Simulation summary

rev-vdW-DF2 predicts that InSbTe₃ (space group Cmm2, No. 35) has an E_f of -0.16 eV atom⁻¹.

rev-vdW-DF2 gives Ta₂SnS₂Se₄ (space group P3m1, No. 156) an E_f of -0.60 eV atom⁻¹.